First-principles data

## additional F atom in a-Ti₃₅Al₁₅N₅₀, mean over cells, no tunneling
r2SCAN + harmonic transition-state theory results
remark: not checked against measurements; the glass itself settled at a saddle, which makes this unsure; a cell of the glass isn't fully settled; the settled glass's own saddles weren't calculated, which makes the barrier unsure; a most stable site has a host atom moved to another place, and a lower one may have been missed; for H in metallic glasses such barriers are mostly above the measured ones; a learned potential made the glass; may be off by several orders of magnitude
log10 of the diffusivity in m²/s (25 °C): -56.4
log10 of the diffusivity in m²/s (100 °C): -46.4
log10 of the diffusivity in m²/s (400 °C): -28.7